compound & space group & system & method & result \\
\hline
Ru2Rh & C2/m & (001) surface, 12.3 Å film & DFT (r2SCAN) & mean nearest-neighbour (NN) spacing 2.613 angstrom; z$_{max}$ − z$_{min}$ of the slab's atomic positions 10.51 angstrom; minimum distance between any two atoms 2.574 angstrom \\
rock-salt ScN & Fm-3m & (001) surface, 11.3 Å film & DFT (PBE) & mean nearest-neighbour (NN) spacing 2.209 angstrom; z$_{max}$ − z$_{min}$ of the slab's atomic positions 8.937 angstrom; minimum distance between any two atoms 2.185 angstrom \\
Al6C3SeS2 & - & (10-10) film, about 10 Å thick ({11-20} on the underlying hexagonal axes), with In for the outermost Al & DFT (PBEsol) & mean nearest-neighbour (NN) spacing 2.048 angstrom; z$_{max}$ − z$_{min}$ of the atomic positions 9.294 angstrom; separation between a replacement atom and the closest atom in the rest of the thin film 2.043 angstrom \\
LaGeSn & I$\bar{4}$m2 & (1 0 0) face, 4.3 Å thick layer & DFT (PBE) & mean nearest-neighbour (NN) spacing 2.849 angstrom; z$_{max}$ − z$_{min}$ of the slab's atomic positions 3.505 angstrom; minimum distance between any two atoms 2.730 angstrom \\
Al$_2$BN$_3$ & Cmc2$_1$ & (1 0 0) face, 8.9 Å thick layer & DFT (PBE) & mean nearest-neighbour (NN) spacing 1.691 angstrom; z$_{max}$ − z$_{min}$ of the slab's atomic positions 7.149 angstrom; minimum distance between any two atoms 1.588 angstrom \\
Pt$_2$SnS$_2$TeSe$_3$ & - & two-dimensional crystal & DFT (r2SCAN) & mean nearest-neighbour (NN) spacing 2.488 angstrom; z$_{max}$ − z$_{min}$ of the atomic positions 3.050 angstrom; lattice parameter a 6.447 angstrom; unit-cell edge length b 6.454 angstrom; average bond length from Se to its 3 closest atoms 2.584 angstrom; average bond length from Te to its 3 closest atoms 2.728 angstrom \\
Hf2ZrC3 & P-3m1 & (10-10) surface, 5.7 Å film & DFT (PBEsol) & mean nearest-neighbour (NN) spacing 2.126 angstrom; z$_{max}$ − z$_{min}$ of the slab's atomic positions 4.321 angstrom; minimum distance between any two atoms 2.122 angstrom \\
CdPtY & - & (110)-oriented film, ca. 8 Å thick, outermost cadmium exchanged for mercury & DFT (PBEsol) & mean nearest-neighbour (NN) spacing 2.831 angstrom; z$_{max}$ − z$_{min}$ of the atomic positions 5.535 angstrom; separation between a replacement atom and the closest atom in the rest of the thin film 2.969 angstrom \\
PbSb2O6-type strontium metaantimonate & P$\bar{3}$1m & (11$\bar{2}$0) face, 10.7 Å thick layer & DFT (PBE) & mean nearest-neighbour (NN) spacing 2.035 angstrom; z$_{max}$ − z$_{min}$ of the slab's atomic positions 10.10 angstrom; minimum distance between any two atoms 1.862 angstrom \\
BaSrCuO3 & C2/m & (100) surface, 19.5 Å film & DFT (PBE) & mean nearest-neighbour (NN) spacing 2.195 angstrom; z$_{max}$ − z$_{min}$ of the slab's atomic positions 17.03 angstrom; minimum distance between any two atoms 1.934 angstrom \\
AgNaClBr & R3m & (11$\bar{2}$0) face, 4.1 Å thick layer & DFT (PBE) & mean nearest-neighbour (NN) spacing 2.510 angstrom; z$_{max}$ − z$_{min}$ of the slab's atomic positions 2.922 angstrom; minimum distance between any two atoms 2.420 angstrom \\
ZnCaO$_2$ & R$\bar{3}$m & (11$\bar{2}$0) face, 6.4 Å thick layer & DFT (r2SCAN) & mean nearest-neighbour (NN) spacing 2.083 angstrom; z$_{max}$ − z$_{min}$ of the slab's atomic positions 5.136 angstrom; minimum distance between any two atoms 1.977 angstrom \\
L11 CuNi & R$\bar{3}$m & (10$\bar{1}$0) face, 5.0 Å thick layer & DFT (PBEsol) & mean nearest-neighbour (NN) spacing 2.404 angstrom; z$_{max}$ − z$_{min}$ of the slab's atomic positions 4.201 angstrom; minimum distance between any two atoms 2.352 angstrom \\
fcc magnesium metal & - & (3 1 1) face, 8.1 Å thick layer & DFT (r2SCAN) & mean nearest-neighbour (NN) spacing 3.068 angstrom; z$_{max}$ − z$_{min}$ of the slab's atomic positions 6.445 angstrom; minimum distance between any two atoms 3.059 angstrom \\
Al$_4$Sr & - & (100)-oriented film, ca. 9 Å thick, outermost strontium exchanged for barium & DFT (PBEsol) & mean nearest-neighbour (NN) spacing 2.792 angstrom; z$_{max}$ − z$_{min}$ of the atomic positions 6.975 angstrom; separation between a replacement atom and the closest atom in the rest of the thin film 3.490 angstrom \\
ordered Sr$_{0.5}$Ca$_{0.5}$Mg$_2$ & P6$_3$mc & (10$\bar{1}$0) face, 16.5 Å thick layer & DFT (PBEsol) & mean nearest-neighbour (NN) spacing 3.267 angstrom; z$_{max}$ − z$_{min}$ of the slab's atomic positions 14.75 angstrom; minimum distance between any two atoms 3.089 angstrom \\
PtHfSi$_2$ & Pmn2$_1$ & (0 1 0) face, 17.1 Å thick layer & DFT (PBEsol) & mean nearest-neighbour (NN) spacing 2.522 angstrom; z$_{max}$ − z$_{min}$ of the slab's atomic positions 15.89 angstrom; minimum distance between any two atoms 2.356 angstrom \\
In$_2$Sr & - & (10$\bar{1}$0)-oriented film, ca. 9 Å thick, outermost indium exchanged for bismuth & DFT (PBEsol) & mean nearest-neighbour (NN) spacing 3.119 angstrom; z$_{max}$ − z$_{min}$ of the atomic positions 7.242 angstrom; separation between a replacement atom and the closest atom in the rest of the thin film 2.977 angstrom \\
PdTa2S6 & - & sheet & DFT (PBE) & mean nearest-neighbour (NN) spacing 2.420 angstrom; z$_{max}$ − z$_{min}$ of the atomic positions 3.660 angstrom; lattice parameter a 3.289 angstrom; unit-cell edge length b 18.33 angstrom; average bond length from Ta to its 7 closest atoms 2.516 angstrom \\
Sn$_4$Ni$_3$ & C2/m & (0 0 1) face, 5.1 Å thick layer & DFT (PBE) & mean nearest-neighbour (NN) spacing 2.558 angstrom; z$_{max}$ − z$_{min}$ of the slab's atomic positions 3.027 angstrom; minimum distance between any two atoms 2.534 angstrom \\
VHfO$_4$ & Cmmm & (1 0 0) face, 6.5 Å thick layer & DFT (PBEsol) & mean nearest-neighbour (NN) spacing 1.872 angstrom; z$_{max}$ − z$_{min}$ of the slab's atomic positions 6.311 angstrom; minimum distance between any two atoms 1.715 angstrom \\
SnPdNiAu & P3m1 & (11$\bar{2}$0) face, 4.0 Å thick layer & DFT (PBEsol) & mean nearest-neighbour (NN) spacing 2.510 angstrom; z$_{max}$ − z$_{min}$ of the slab's atomic positions 2.496 angstrom; minimum distance between any two atoms 2.496 angstrom \\
NbTiO$_4$ & - & (100)-oriented film, approximately 10 Å in thickness, {110}-oriented in the parent tetragonal frame, sulfur in place of the outermost oxygen & DFT (PBEsol) & mean nearest-neighbour (NN) spacing 2.002 angstrom; z$_{max}$ − z$_{min}$ of the atomic positions 10.43 angstrom; separation between a replacement atom and the closest atom in the rest of the thin film 2.320 angstrom \\
WVN$_2$ & Imm2 & (1 0 0) face, 7.1 Å thick layer & DFT (PBE) & mean nearest-neighbour (NN) spacing 2.053 angstrom; z$_{max}$ − z$_{min}$ of the slab's atomic positions 5.460 angstrom; minimum distance between any two atoms 1.975 angstrom \\
Bi$_2$LaLi & P4/nmm & (1 0 0) face, 4.5 Å thick layer & DFT (PBEsol) & mean nearest-neighbour (NN) spacing 2.925 angstrom; z$_{max}$ − z$_{min}$ of the slab's atomic positions 4.579 angstrom; minimum distance between any two atoms 2.735 angstrom \\
MoO$_2$ (molybdenum dioxide) & Fd$\bar{3}$m & (0 0 1) face, 4.1 Å thick layer & DFT (r2SCAN) & mean nearest-neighbour (NN) spacing 1.948 angstrom; z$_{max}$ − z$_{min}$ of the slab's atomic positions 2.472 angstrom; minimum distance between any two atoms 1.918 angstrom \\
Ga3ScAl2N6 & P31m & (10-10) surface, 4.8 Å film & DFT (PBEsol) & mean nearest-neighbour (NN) spacing 1.855 angstrom; z$_{max}$ − z$_{min}$ of the slab's atomic positions 3.434 angstrom; minimum distance between any two atoms 1.796 angstrom \\
ZnCu$_5$ & P$\bar{3}$m1 & (10$\bar{1}$0) face, 8.8 Å thick layer & DFT (PBEsol) & mean nearest-neighbour (NN) spacing 2.475 angstrom; z$_{max}$ − z$_{min}$ of the slab's atomic positions 7.725 angstrom; minimum distance between any two atoms 2.437 angstrom \\
Ti$_3$CN$_2$ & C2/m & (1 0 0) face, 13.5 Å thick layer & DFT (r2SCAN) & mean nearest-neighbour (NN) spacing 2.064 angstrom; z$_{max}$ − z$_{min}$ of the slab's atomic positions 12.11 angstrom; minimum distance between any two atoms 1.980 angstrom \\
FeMo$_2$ & Fmmm & (0 0 1) face, 19.3 Å thick layer & DFT (PBE) & mean nearest-neighbour (NN) spacing 2.599 angstrom; z$_{max}$ − z$_{min}$ of the slab's atomic positions 17.02 angstrom; minimum distance between any two atoms 2.578 angstrom \\
B20 manganese monosilicide & - & (0 0 1) face, 11.2 Å thick layer & DFT (PBEsol) & mean nearest-neighbour (NN) spacing 2.299 angstrom; z$_{max}$ − z$_{min}$ of the slab's atomic positions 9.768 angstrom; minimum distance between any two atoms 2.262 angstrom \\
SnMg$_3$ & P6$_3$/mmc & (0001) face, 5.2 Å thick layer & DFT (r2SCAN) & mean nearest-neighbour (NN) spacing 3.133 angstrom; z$_{max}$ − z$_{min}$ of the slab's atomic positions 2.659 angstrom; minimum distance between any two atoms 3.129 angstrom \\